Simulation summary

Calculations on loss of a C atom from CHC* to the Si-terminated TaSi2(10-12) surface, leaving CH* + C* with optB88-vdW//rev-vdW-DF2 (remark: not checked against measurements; the surface itself rearranges) yield a reaction energy with each species adsorbed separately of 0.39 eV.

Calculations on the etch step *WBr + *Br → WBr2(g) (the W is an adatom, and takes Br from the terrace) on W(110) with 3.5 Br/nm² on the terrace (1.13 nm² cell) with r2SCAN+rVV10 (remark: not checked against measurements; the open-shell product is less sure) yield a ΔE_rxn (to separated products) of 6.97 eV and a product desorption energy of 7.04 eV.

With rev-vdW-DF2, we obtain for *HCN → *CN + *H on RuAl(100) (Al-terminated) (remark: not checked against measurements) a reaction energy with each species adsorbed separately of 0.18 eV.

Calculations on the reaction ZnF* + H* → Zn* + HF* on Mo(110) with RPBE//rev-vdW-DF2 (remark: this method puts whole depositions too far uphill) yield a reaction energy with each species adsorbed separately of 1.21 eV.